DFT results

compound	space group	method	result
Ir2Si	Pnma	r2SCAN	unscreened Drude plasma frequency ħω_p 3.25 eV; lowest unscreened intraband plasma energy over electric-field directions 2.89 eV; solar absorptance αs (opaque) 44 %; luminous transmittance T_lum for a 10 nm thin film 19 %; bandwidth of hyperbolic dispersion 0.00 eV; mean ε2 over 800–2500 nm (interband only, no Drude term) 36
tetragonal NiPdPtZn	I4̄m2	r2SCAN	unscreened Drude plasma frequency ħω_p 5.57 eV; lowest unscreened intraband plasma energy over electric-field directions 5.28 eV; LSPR quality factor −ε′/ε″ (λ = 633 nm) 0.13; solar absorptance αs (opaque) 35 %; luminous transmittance T_lum for a 10 nm thin film 17 %; bandwidth of hyperbolic dispersion 0.00 eV
orthorhombic Ir₂CuZn₃	Cmmm	r2SCAN	unscreened Drude plasma frequency ħω_p 4.90 eV; lowest unscreened intraband plasma energy over electric-field directions 4.41 eV; ħω of the lowest plasmon 15.22 eV; LSPR quality factor −ε′/ε″ (λ = 633 nm) 0.09; solar absorptance αs (opaque) 42 %; luminous transmittance T_lum for a 10 nm thin film 23 %
Sr2AgIn4Ga3	P-4m2	r2SCAN	unscreened Drude plasma frequency ħω_p 4.31 eV; lowest unscreened intraband plasma energy over electric-field directions 2.47 eV; ħω of the lowest plasmon 11.58 eV; LSPR quality factor −ε′/ε″ (λ = 633 nm) 0.18; solar absorptance αs (opaque) 38 %; luminous transmittance T_lum for a 10 nm thin film 18 %
monoclinic BiGeTe₃	P2₁/m	r2SCAN+rVV10	unscreened Drude plasma frequency ħω_p 2.76 eV; lowest unscreened intraband plasma energy over electric-field directions 1.22 eV; ħω of the lowest plasmon 16.57 eV; solar absorptance αs (opaque) 48 %; luminous transmittance T_lum for a 10 nm thin film 11 %; bandwidth of hyperbolic dispersion 0.00 eV
orthorhombic Sc₃Ir₄Ga	Pmmm	r2SCAN	unscreened Drude plasma frequency ħω_p 2.00 eV; lowest unscreened intraband plasma energy over electric-field directions 1.44 eV; ħω of the lowest plasmon 13.16 eV; LSPR quality factor −ε′/ε″ (λ = 633 nm) 0.16; solar absorptance αs (opaque) 42 %; luminous transmittance T_lum for a 10 nm thin film 31 %
orthorhombic Ti₃Pd₂Si₃	Cmcm	r2SCAN	unscreened Drude plasma frequency ħω_p 2.74 eV; lowest unscreened intraband plasma energy over electric-field directions 2.40 eV; ħω of the lowest plasmon 18.35 eV; solar absorptance αs (opaque) 46 %; luminous transmittance T_lum for a 10 nm thin film 25 %; bandwidth of hyperbolic dispersion 0.00 eV
orthorhombic Ba₂NiRhIn₄	Amm2	r2SCAN	unscreened Drude plasma frequency ħω_p 3.67 eV; lowest unscreened intraband plasma energy over electric-field directions 3.42 eV; ħω of the lowest plasmon 10.57 eV; LSPR quality factor −ε′/ε″ (λ = 633 nm) 0.25; solar absorptance αs (opaque) 43 %; luminous transmittance T_lum for a 10 nm thin film 38 %
CaY2Al	Immm	r2SCAN	unscreened Drude plasma frequency ħω_p 2.72 eV; lowest unscreened intraband plasma energy over electric-field directions 1.84 eV; ħω of the lowest plasmon 11.92 eV; solar absorptance αs (opaque) 44 %; luminous transmittance T_lum for a 10 nm thin film 30 %; bandwidth of hyperbolic dispersion 0.00 eV
Heusler Ir₂MnAl	-	r2SCAN	unscreened Drude plasma frequency ħω_p 4.55 eV; ħω of the lowest plasmon 20.19 eV; solar absorptance αs (opaque) 48 %; luminous transmittance T_lum for a 10 nm thin film 23 %; mean ε2 over 800–2500 nm (interband only, no Drude term) 19
monoclinic Ca₄PtCu	C2/c	r2SCAN	unscreened Drude plasma frequency ħω_p 3.02 eV; lowest unscreened intraband plasma energy over electric-field directions 2.56 eV; ħω of the lowest plasmon 9.28 eV; LSPR quality factor −ε′/ε″ (λ = 633 nm) 1.3; solar absorptance αs (opaque) 32 %; luminous transmittance T_lum for a 10 nm thin film 52 %
tetragonal BaCu₂Al₂	I4/mmm	r2SCAN	unscreened Drude plasma frequency ħω_p 5.18 eV; lowest unscreened intraband plasma energy over electric-field directions 3.67 eV; ħω of the lowest plasmon 11.06 eV; LSPR quality factor −ε′/ε″ (λ = 633 nm) 0.34; solar absorptance αs (opaque) 36 %; luminous transmittance T_lum for a 10 nm thin film 26 %